tetragonal NbZrN in #129 by PBEsol -> mean atomic volume 14.1 Å³ per atom
tetragonal BiSc2Se in #141 by r2SCAN -> net spin moment 0.00 Bohr magnetons per atom